Simulation summary

DFT-r2SCAN gives the Sr3Al2Ge2(011) surface (Immm) (terminated by a half-occupied layer of Sr over Sr and Ge) a tensile surface stress averaged over directions of 0.4 N/m.

DFT-r2SCAN predicts that the Ca13Rh2(10-3) surface (P-1) (terminated by Ca (out of Ca13Rh2) over Ca12Rh2 (out of Ca13Rh2) and Ca13Rh2) has a tensile surface stress averaged over directions of 0.3 N/m.

DFT-r2SCAN gives the Zr5GaSn3(10-11) surface (P63/mcm) (terminated by a half-occupied layer of Zr2Ga over Sn) a tensile surface stress averaged over directions of 1.8 N/m.

DFT-r2SCAN gives the (011) surface of W3O7(PO4) (P212121) (ending in WO (out of WO2) over O (out of WO2) and OP) a tensile surface stress averaged over directions of -1.4 N/m.

r2SCAN+rVV10 predicts that the C6H4Cl3CsN2O3(001) surface (P21/m) (terminated by Cl (out of HCl) over Cl, C, C, H (out of HCl) and N) has a tensile surface stress averaged over directions of 0.0 N/m.

DFT-r2SCAN gives the monoclinic Bi4Ti3O12(010) surface (terminated by 2 O over 2 O and O) a tensile surface stress averaged over directions of 0.1 N/m.

DFT-r2SCAN predicts that the (001) surface of EuNiSi2 (Cmcm) (ending in EuNiSi2 over EuNiSi2) has a tensile surface stress averaged over directions of 2.1 N/m.

r2SCAN+rVV10 predicts that the (010) surface of NaErCl4 (P2/c) (ending in 2 Cl over Na) (remark: 4f levels left out) has a tensile surface stress averaged over directions of 0.3 N/m.

DFT-r2SCAN predicts that the (01-12) surface of Y2CoRu3 (R-3m) (ending in half a plane of CoRu over Y) has a tensile surface stress averaged over directions of 3.1 N/m.

DFT-r2SCAN gives the BaMn2Sn2(103) surface (I4/mmm) (terminated by Mn over Sn) a tensile surface stress averaged over directions of 0.3 N/m.

DFT-r2SCAN predicts that the Ba2VN3(010) surface (Cmce) (terminated by Ba over N) has a tensile surface stress averaged over directions of 1.7 N/m.

r2SCAN+rVV10 predicts that the Ba2Sb(101) surface (I4/mmm) (terminated by a half-occupied layer of Ba over Ba and Sb) has a tensile surface stress averaged over directions of 0.8 N/m.

DFT-r2SCAN gives the Mg3Pd4Ga(114) surface (I4/mmm) (terminated by Mg3Pd4Ga over Mg3Pd4Ga) a tensile surface stress averaged over directions of 1.9 N/m.

DFT-r2SCAN predicts that the KNaEuNbO5(001) surface (P4/nmm) (terminated by a half-occupied layer of K over O) has a tensile surface stress averaged over directions of 0.0 N/m.

DFT-r2SCAN predicts that the (0001) surface of K2Hg7 (P-3m1) (ending in half a plane of Hg over K) has a tensile surface stress averaged over directions of 0.3 N/m.

DFT-r2SCAN predicts that the (100) surface of ZrTa2N (P4/nmm) (ending in ZrTa2N over ZrTa2N) has a tensile surface stress averaged over directions of 2.1 N/m.

DFT-r2SCAN predicts that the (001) surface of CaNi5Ge3 (P4/mbm) (ending in half a plane of Ca over Ge) has a tensile surface stress averaged over directions of 0.9 N/m.

DFT-r2SCAN predicts that the langasite-type Ba3Zn3(TeO6)(PO4)2(10-10) surface (terminated by O over Ba) has a tensile surface stress averaged over directions of 0.2 N/m.

DFT-r2SCAN gives the (001) surface of BaNiS2 (P4/nmm) (ending in S over Ba) a tensile surface stress averaged over directions of 0.9 N/m.

DFT-r2SCAN gives the BiNiSe(201) surface (P213) (terminated by Ni over BiSe2) a tensile surface stress averaged over directions of 0.3 N/m.

DFT-r2SCAN predicts that the NbNiP2(001) surface (Pnma) (terminated by P over Ni) has a tensile surface stress averaged over directions of 0.0 N/m.

r2SCAN+U gives the BaMn2F6(10-10) surface (P-31m) (terminated by 2 F over Mn) a tensile surface stress averaged over directions of 0.2 N/m.

DFT-r2SCAN predicts that the (103) surface of CeRh2Ge2 (I4/mmm) (ending in Rh over Ge) has a tensile surface stress averaged over directions of -1.0 N/m.

DFT-r2SCAN gives the Gd2OSe2(100) surface (Pnma) (terminated by Se over Gd) a tensile surface stress averaged over directions of -0.1 N/m.